Computed values

Compound  Theory  Remark  new Ru–Si bond length in the first product [angstrom]  Mayer bond order of the first product's new ruthenium–silicon bond  Hirshfeld partial charge on the Ru atom of the first product [e]
the gas-phase silylation RuF5 + SiH4 → Ru(SiH3)F4 + HF  ωB97X-D3(BJ)  spin-contaminated; a species has a lower, rearranged form; a species is a high-lying doublet, not what would really form  2.41  0.87  0.74